Relaxed structures from a DFT study of the gas-phase ligand exchange Nb(CH3)3Cl2 + SiH3N(CH3)2 → Nb(N(CH3)2)(CH3)2Cl2 + SiH3CH3

They can include metastable forms and fragments. Learned potentials proposed many of the starting structures.

A free molecule (4 C, 2 Cl, 12 H, 1 N and 1 Nb atoms, singlet), relaxed in ωB97X-D3(BJ):
20
pbc="F F F"
Nb 0.114 -0.617 0.28
C 0.992 -2.194 -0.869
H 1.073 -3.066 -0.197
H 2 -1.92 -1.212
H 0.353 -2.466 -1.722
C -0.394 -1.003 2.321
H -0.113 -2.052 2.524
H 0.172 -0.35 3.001
H -1.476 -0.892 2.488
C -0.8 2.164 0.268
H -1.752 2.488 -0.188
H -0.114 3.028 0.33
H -1.014 1.827 1.296
N -0.204 1.087 -0.494
C 0.14 1.369 -1.873
H -0.758 1.648 -2.452
H 0.582 0.475 -2.343
H 0.88 2.186 -1.933
Cl 2.293 -0.156 1.052
Cl -1.974 -1.556 -0.277

The reactants' complex (5 C, 2 Cl, 18 H, 1 N, 1 Nb and 1 Si atoms, singlet), relaxed in ωB97X-D3(BJ):
28
pbc="F F F"
Nb 0.286 -0.131 -0.928
C 0.224 -0.857 -2.961
H -0.76 -1.329 -3.118
H 1.017 -1.587 -3.167
H 0.311 -0.005 -3.655
C 2.395 -0.018 -1.459
H 2.603 0.797 -2.168
H 2.754 -0.966 -1.881
H 2.951 0.178 -0.526
C 0.853 1.886 -0.353
H 1.661 1.885 0.396
H -0.002 2.46 0.026
H 1.217 2.399 -1.256
Cl -1.719 0.9 -1.676
Cl 0.82 -2.283 -0.135
C -2.057 -1.161 1.04
H -2.767 -0.781 0.293
H -1.675 -2.135 0.711
H -2.587 -1.29 2
N -0.938 -0.196 1.183
C -1.504 1.106 1.621
H -2.159 0.96 2.496
H -0.7 1.795 1.907
H -2.082 1.552 0.802
Si 0.244 -0.724 2.43
H 0.192 -2.179 2.656
H -0.159 -0.043 3.689
H 1.583 -0.233 2.035
